- Ru(CO)4(a) → Ru(CO)3(a) + CO(a) on hydrogen-precovered ruthenium (0001) at 9.8 H nm⁻², supercell area of 1.02 nm²: rev-vdW-DF2 length of the breaking Ru-O bond in the transition state 2.99 Å, imaginary frequency of the transition state (magnitude, rigid slab) 19 cm^-1, Bader charge on the adsorbate in the transition state (net) -0.53 e, zero-point energy correction to the forward activation energy -0.02 eV